Simulation summary

Formula; Symmetry; System; Functional; Remark; Result
clean Mo(110); -; "Cl atom (in Cl2Mo; bonded to Mo, and to 2 Mo of the surface) of the adsorbed product of the step MoCl3* → MoCl2* + Cl* (earlier: MoCl5 dissociates at its bond to Cl, then the fragment gives Cl to the face), θ = 0.89 nm⁻²"; r2SCAN on r2SCAN+rVV10 geometries; the product may have lower forms; "Bader charge of Cl (ground state) -0.66 e; Bader charge of Cl (with the core hole, counting its charge) -0.12 e; adsorbate's gain of Bader electrons with the core hole (which overstates the charge transfer) 0.67"
fluorite CeO2; -; Mg(Ce) defect; r²SCAN; this charge state isn't settled; "distance from the Mg atom to its nearest neighbour, O (charge 0) 2.04 Å; displacement of the Mg atom from the lattice site (charge 0) 0.47 Å; distance from the Mg atom to its nearest neighbour, O (charge -2) 2.33 Å; displacement of the Mg atom from the lattice site (charge -2) 0.03 Å"
Si; #227; Si primary knock-on atom (PKA), primary knock-on atom with 4 bonds to silicon, 0 K simulation cell of 144 atoms, launched roughly 3° off [111] and 3° from head-on toward a bonded neighbor, launch line passing 0.1 Å from the silicon atom 2.4 Å ahead; r2SCAN molecular dynamics; "not checked against measurements; may be too low, as the damage wasn't relaxed"; "threshold displacement energy (for any lasting damage) 12.5 eV; threshold displacement energy (for a Frenkel pair, not necessarily of the struck atom) 12.5 eV"
a-Ga2O3; -; "O atom (bonded to 4 Ga; to 3 Ga without the defect; 3.86 Å from the defect) at an O vacancy (charge +2; the missing O was bonded to 3 Ga; nearest metals Ga at 1.7 Å, Ga at 2.0 Å, Ga at 2.0 Å, Ga at 3.0 Å and Ga at 3.5 Å)"; r²SCAN; "not checked against measurements; a learned potential made the glass; includes a lasting rearrangement of the glass; without the cell's charged background, about 0.2 eV higher per unit of positive charge; with the core hole its sign may differ"; "initial-state O 1s binding-energy shift (relative to its element's mean in the defect-free film) 0.03 eV; initial-state O 1s binding-energy shift (relative to the same atom without the defect) 0.20 eV"
H_O (one H on an O site) in amorphous In-Ga-Zn oxide with In:Ga:Zn = 1:2:1; -; site-averaged value; HSE; "a learned potential made the glass; not checked against measurements; in r2SCAN it would probably ionise first at some sites"; "lowest single-hop barrier (charge +1, from H on metal to a hydroxyl) 1.31 eV; lowest single-hop barrier (charge +1, H moves among the metals) 1.64 eV"
amorphous In-Ga oxide (In:Ga = 2:1); -; "In atom (with a share of the trapped electrons; neighbours O at 2.12, 2.18, 2.34 and 2.49 Å; nearest metal In at 2.79 Å; 3.41 Å from the defect) at interstitial H (charge -1; as a hydroxyl; nearest metals Ga at 2.4 Å, In at 2.4 Å, Ga at 2.4 Å, In at 2.7 Å and Ga at 2.7 Å)"; r²SCAN; "such values missed their lab check, which had only other elements; a learned potential made the glass; the structure isn't a minimum in HSE06; metals trap two of the electrons, and in HSE06 such forms are almost never as stable as charge +1"; "quadrupole coupling C_Q of ¹¹⁵In -461 MHz; field-gradient asymmetry η 0.10"
amorphous Al2O3 with 7.2 OH per nm²; -; reaction Mo(MeCp)(CO)2(NO) → Mo(MeCp)(CO)(NO)* + CO (Mo(MeCp)(CO)2(NO) = dicarbonyl(methylcyclopentadienyl)(nitrosyl)molybdenum), 1.11 nm² cell; r2SCAN+rVV10; "one patch of a glass that a learned potential made; the slab has a lower form"; "Bader charge of the reacting O atom at the transition state -1.35 e; Bader charge of the reacting Mo atom at the transition state 1.71 e; Bader charge of the reacting C atom at the transition state 1.05 e"
Ta2O5 (amorphous); -; reaction Ta-O + NH3 → Ta-NH2 + H-O of one molecule with one Ta-O bond, a single typical 2.07 Å bond between the attacked Ta (bound to 6 O) and the leaving O (bound to 3 Ta, angles to the bond 106° and 106°); transition-state theory on r2SCAN+rVV10; "not checked against measurements; a learned potential made the glass; other bonds change too; the search is unsure in glasses with a metal; includes the molecule's move from another atom, where it may react more easily; rough, as the saddle's unstable mode wasn't resolved; the attacked bond doesn't fully break; a higher saddle may lie on the way; no tunnelling or back reaction"; "log10 of the rate constant in s⁻¹ (once the molecule is beside the bond, 400 °C) 3.8; log10 of the rate constant in s⁻¹ (once the molecule is beside the bond, 900 °C) 7.8"
Al-substituted m-phase ZrO2 (P21/c) with an Al cation fraction of 6.25% and a compensating O-vacancy fraction of 1.56%; -; -2% biaxial strain relative to the polar phase's (001) plane, lowest-energy orientation for this phase, one Zr30Al2O63 SQS cell; HSE06 on r2SCAN+rVV10 geometries; not checked against measurements; calculated band gap (counting any defect levels) 5.16 eV
one V adatom on unsupported graphene with a divacancy whose 4 edge carbons are replaced in alternation by N and O; -; -; HSE06+rVV10 on r2SCAN+rVV10 geometries; the same calculation in r2SCAN+rVV10 missed its lab check; "binding energy (at its deepest site, against the free atom, positive if bound) 4.73 eV; energy relative to the free atom (at the transition state for passing through) -4.65 eV; energy relative to an adatom on the pristine sheet (at its deepest site) -3.97 eV; energy relative to an adatom on the pristine sheet (at the transition state for passing through) -3.89 eV"
gas-phase dissociation Ta(OEt)5 → Ta(OEt)4 + OEt; -; -; r2SCAN-D4//ωB97X-D3(BJ); "not checked against measurements; a structure keeps a stray imaginary mode"; bond dissociation energy at 0 K 4.32 eV
the aqueous cleavage of the Si-N bond of Si(OH)3-N(SiH3)2 (a cluster model of silicon nitride) by F⁻; -; 3 further explicit waters, etchant at 1 mol/L, associative path; r2SCAN-D4/SMD//B3LYP-D4; this method missed its lab check; "Gibbs energy of the reactant complex relative to the separated reactants (25 °C) 1.7 kJ/mol; Gibbs energy of the first transition state relative to the separated reactants (Si-F forms, 25 °C) 36.6 kJ/mol; Gibbs energy of the first intermediate relative to the separated reactants (adduct, 25 °C) 23.3 kJ/mol; Gibbs energy of the second transition state relative to the separated reactants (H transfer, 25 °C) 65.9 kJ/mol; Gibbs energy of the second intermediate relative to the separated reactants (adduct, 25 °C) 68.7 kJ/mol; Gibbs energy of the product complex relative to the separated reactants (25 °C) -8.2 kJ/mol"
low-density a-InGaZnO4 (ρ = 4.75 g/cm³); -; "O atom (neighbours Zn at 1.93 Å (which has 3 O), In at 2.09 Å (4 O), In at 2.09 Å (5 O); 2.86 Å from the defect) at an O vacancy holding one H (charge +1; as H on metal; the missing O was bonded to 2 In, 1 Ga and 1 Zn; nearest metals Zn at 2.1 Å, Ga at 2.2 Å, In at 2.6 Å, In at 2.7 Å and Ga at 3.3 Å)"; HSE06 ΔSCF on r2SCAN geometries; "not checked against measurements; a learned potential made the glass; without the cell's charged background, about 0.2 eV higher per unit of positive charge"; core-level O 1s binding-energy shift (relative to its element's mean in the defect-free film) 0.61 eV
a-MoO3 with 4.1 OH/nm² (Mo native oxide model); -; reaction O-H* + Ru(EtCp)(NC4H4) → O-Ru(EtCp)* + pyrrole (Ru(EtCp)(NC4H4) = (ethylcyclopentadienyl)(pyrrolyl)ruthenium), 1.46 nm² supercell, gas pressure 10 Pa; transition-state theory on optB88-vdW//r2SCAN+rVV10; "r2SCAN+rVV10 missed its lab check on sticking probabilities; an upper limit; from a constrained structure, not a true saddle; one patch of a glass that a learned potential made; with estimated vibrations"; "log10 of the net rate per site in s⁻¹, ignoring competing reactions (150 °C) 4.2; log10 of the net rate per site in s⁻¹, ignoring competing reactions (250 °C) 4.2; log10 of the net rate per site in s⁻¹, ignoring competing reactions (350 °C) 4.1; log10 of the net rate per site in s⁻¹, ignoring competing reactions (450 °C) 4.1"
interstitial O in amorphous In-Ga oxide (In:Ga = 3:1); -; at a site where it rests at charge 0 as a peroxide ion, with O bonded to In at 2.12 Å, In at 2.24 Å, and O bonded to In at 2.20 Å, In at 2.28 Å, Fermi level at the conduction band minimum, against ½O2; HSE; "a learned potential made the glass; not checked against measurements, and a related check on crystals missed; a single hole may be bound too weakly; one site in one model"; formation energy (charge -1) 0.89 eV
RuO4* on Ru(10-11); -; -; optB88-vdW//rev-vdW-DF2; "the same calculation in rev-vdW-DF2 missed its lab check; some starts fell apart, so it may be short-lived"; "adsorption energy (negative if bound) -6.20 eV; formation energy (against Ru(s), H2O(g) and H2(g)) -0.11 eV"
hexagonal La2O3; -; In interstitial migration, path: the lowest for long-range travel within one plane, charge +1; r²SCAN; "a rival form or path lies close; not checked against measurements"; "lowest principal value of the saddle's elastic dipole less the ground state's orientation average (positive if it expands the crystal) -1.4 eV; middle principal value of the saddle's elastic dipole less the ground state's orientation average (positive if it expands the crystal) 8.8 eV; highest principal value of the saddle's elastic dipole less the ground state's orientation average (positive if it expands the crystal) 20.6 eV"
rearranged form of amorphous Si3N4 with NH2 and NH; -; one impact of a neutral 5 eV H atom, incident along the normal, on a line that passes 1.12 Å from N 4.2 Å below the top and 0.41 Å from Si 5.2 Å below the top, slab at 0 K; r2SCAN molecular dynamics; "the total energy wasn't well conserved; one trajectory, not a mean; a learned potential made the glass"; "greatest recoil energy of any of the slab's Si atoms 0.25 eV; greatest recoil energy of any of the slab's N atoms 0.17 eV; greatest recoil energy of any of the slab's H atoms 0.04 eV"
gas-phase reaction AlMe2(OMe) → AlHMe2 + HCHO; -; -; transition-state theory on r2SCAN-D4//PBE0-D3(BJ); "not checked against measurements; the saddle lies below the separated products"; "log10 of the high-pressure rate constant in s⁻¹ (200 °C) -8.3; log10 of the high-pressure rate constant in s⁻¹ (300 °C) -4.1; log10 of the high-pressure rate constant in s⁻¹ (400 °C) -1.5"
first transition state for hydrolysis of the Al-Sb bond of the AlSb cluster model Al(OH)2(H2O)-SbH2 in aqueous solution; -; "3 further explicit waters, in pure water, hydrolysis; at this point: Al-Sb breaks"; B3LYP-D4/C-PCM; -; "Al-Sb distance (bond to the leaving group) 3.505 Å; magnitude of the imaginary frequency 102 cm-1"
bare monoclinic HfO2(-111) substrate; -; ordered monolayer of the amine C8H19N (R-NH2 → RNH2*, R = octyl); BEEF-vdW on rev-vdW-DF2 geometries; "not checked against measurements; a small difference, which magnifies errors"; reaction energy per added molecule (on going from 2.29 to 4.58 per nm², negative if favourable) -0.7 eV
Co:Hf0.5Zr0.5O2 in the antipolar Pbca phase, 9.38 cation% Co, with compensating V_O on 4.69% of O sites; -; zero stress, one Zr15Hf14Co3O61 special quasirandom structure (SQS); r²SCAN; not checked against measurements; "shortest edge of the pseudocubic cell 5.041 Å; middle edge of the pseudocubic cell 5.115 Å; longest edge of the pseudocubic cell 5.199 Å"
fourth transition state in the aqueous cleavage of the Si-N bond of Si(NHSiH3)2(NH2)-NHSiH3 (a cluster model of silicon nitride) by acid hydrolysis with H3O⁺; -; "3 further explicit waters, etchant at 1 mol/L, associative path; at this point: Si-N breaks"; B3LYP-D4/C-PCM; -; "Si-N distance (bond to the leaving group) 2.600 Å; magnitude of the imaginary frequency 111 cm-1"
polar orthorhombic Hf0.5Zr0.5O2 (space group 29) with cation-site Ga at 6.25% and compensating O vacancies on 1.56% of the O sublattice; -; zero stress, one Hf15Zr15Ga2O63 special quasirandom structure (SQS); GGA-PBEsol; not checked against measurements; mean optical permittivity 5.26
gaseous MoFCl⁺; -; quartet, cation of: chlorofluoromolybdenum; r2SCAN-D4//ωB97X-D3(BJ); the doublet is spin-contaminated, so the true gap may differ much; electronic energy of the doublet relative to the quartet 0.53 eV
the gas-phase dissociative ionization e⁻ + WCl5(NCMe) → WCl5 + MeCN⁺ + 2 e⁻; -; NCMe: acetonitrile; PBE0-D3(BJ)//ωB97X-D3(BJ); not checked against measurements; thermochemical threshold energy at 0 K 12.63 eV
the gas-phase dissociative electron attachment e⁻ + TaO2(OH) → TaO2⁻ + OH; -; -; CCSD(T)//ωB97X-D3(BJ); not checked against measurements; thermochemical threshold energy at 0 K 2.50 eV
boron–magnesium neutral-atom pair in isolation; -; lowest-energy state found, classical scattering from the repulsive branch, Mg incident on B at rest, as a function of laboratory energy; scalar-relativistic r2SCAN; not checked against measurements; "nuclear stopping cross section (at 325 eV) 219 eV Å²; nuclear stopping cross section (at 975 eV) 319 eV Å²; nuclear stopping cross section (at 3248 eV) 411 eV Å²; nuclear stopping cross section (at 9745 eV) 400 eV Å²"
α-AlF3(01-12) with a single AlF3 ad-unit; -; "ligand transfer F* + SiCl4 → Cl* + SiFCl3, which hands Cl to the added Al atom (originally bonded to 5 F; already with 2 Cl in place of as many F), periodic surface cell, 1.92 nm² in area"; HSE06-D3(BJ)//r2SCAN+rVV10; "not checked against measurements; other bonds change too"; reaction energy (from the separated reactants to the adsorbed products, before desorption) -0.69 eV
W/o-Hf0.5Zr0.5O2/W stack in short circuit ((001)-oriented Pca2_1 film, (110)-oriented metal); -; 8 cation layers thick, ordered alloy, bcc W strained to match the film, abrupt interfaces, single domain, polarization relative to cubic fluorite, 1/6 extra O per outermost cation at the top interface, P pointing toward that interface; r2SCAN+rVV10; "not checked against measurements; includes any change in the interface's reconstruction"; energy change from the stoichiometric interface (relative to O2 at 0 K, uncorrected) -4.41 eV per O added
extra zinc atom in H-free silicon oxycarbide glass containing 9% C; -; q = 0, average of the lowest-energy sites of the cells; r²SCAN; "not checked against measurements; the glass is a bond-switching model"; "solution energy (against bulk Zn) 0.98 eV; solution energy (against a free Zn atom) -0.49 eV"
C/Rh(100) (fcc Rh) at 7.8 C atoms/nm² after random deposition and annealing; -; arithmetic mean, n = 2 samples, simulation cell 116 Å² in area; r2SCAN + Boltzmann transport; this method missed its lab check; "diffuseness 1 - p of electron scattering (share of drift momentum lost, 0 if specular) 0.664; added resistivity times thickness per surface of a thick film 4.42 μΩ cm nm"